DFT results

Formula & Symmetry & Case & Method & Vacuum work function [eV] \\
\hline
CuAg$_5$ (100) surface & P4/mmm & top layer CuAg$_2$, then 3 Ag & r²SCAN & 4.17 \\
Co$_5$Al$_4$Si (100) surface & P4/mmm & top layer Al$_4$Si, then 5 Co & r²SCAN & 3.91 \\